At the r2SCAN+rVV10 level, an interstitial Li atom in In2Te2Se [Cc, monoclinic] shows a volume change on inserting one Li atom of 14.2 Å³ and a total magnetic moment of the cell with one extra Li atom relative to the pristine cell of 0.00 Bohr magnetons.